{"formula": "Fe11Si5", "sg": "Pm-3m", "case": "Mo atom occupying a Fe lattice site (next to 3 Fe and 5 Si), 1 in 22", "xc": "hybrid DFT (HSE06)", "remark": "doubtful: the cells may differ in a second way, such as a distortion that only some of them made, so their differences needn't come from the stated change", "substitution energy E_sub [eV]": -0.46}
{"formula": "Ni4Cu3Al", "sg": "I4/mmm", "case": "(100) slab, 9.0 Å film", "xc": "DFT-PBEsol", "specific surface energy [J m-2]": 2.26}